DFT results

We ran PBEsol on a neutral Mg-on-Si antisite in chalcopyrite MgSiAs2 (I-42d) (32-atom cell) (remark: doubtful: the moment doesn't fit the electron count, so bands are partly filled on this k-mesh) and found that its total magnetization of the cell is 1.133 μ_B and its largest atomic spin magnetic moment is 0.073 μ_B.

We ran WC on a neutral N interstitial in alpha-Si3N4 (P31c) (28-atom cell) and found that its total magnetization of the cell is 1 μ_B and its largest atomic spin magnetic moment is 0.239 μ_B.

We ran PBE on In substituting for Si in 3C-SiC (F-43m) (1 in 16) (remark: doubtful) and found that its total magnetization of the cell is 0.341 μ_B and its largest atomic spin magnetic moment is 0.028 μ_B.

We ran r2SCAN on a neutral P self-interstitial in Ga$_{4}$NP$_{3}$ (No. 115) (calculated in a cell of 32 atoms) and found that its total magnetization of the cell is 1 μ_B and its largest atomic spin magnetic moment is 0.101 μ_B.